Simulation summary

Compound & Symmetry & Case & Theory & Remark & Total magnetic moment per atom [μB per atom] & experiment \\
\hline
CoMoRu2(11-20) surface & P-6m2 & 6.7-Å-thick slab & WC & - & 0.52 & - \\
FePt & Pmma & - & HISS & - & 1.82 & FePt (L1_0, P4/mmm): saturation moment per atom = 1.7 μB (approximate value, magnetometry) \\
As2Mn3O2Sr2(100) surface & I4/mmm & 5.8-Å-thick slab & PBEsol & - & 0.99 & - \\
NaSmTe2 & R-3m & (11-20) surface, 4.5 Å film & PBEsol+SOC & - & 1.25 & - \\
CoRh4 & R-3m & - & r²SCAN & - & 0.53 & - \\
CoO6PbRu & P312 & - & HSEsol & - & 0.12 & - \\
CoRu5(10-10) surface & R32 & 6.6-Å-thick slab & PBEsol & doubtful & 0.05 & - \\
double perovskite La2NiO6Ti(010) surface & - & 5.5-Å-thick slab & PBEsol & - & 0.20 & - \\
Fe8N & I4/mmm & (101) surface, 8.3 Å film & HISS & - & 2.58 & - \\
HoS2Tl(11-20) surface & R-3m & 4.0-Å-thick slab & PBEsol & not the ground state & 1.00 & - \\
AgCuF3 & Pnma & - & HSE06 & - & 0.20 & - \\
AlCoRhRu(11-20) surface & P3m1 & 6.8-Å-thick slab & r²SCAN+rVV10 & - & 0.83 & - \\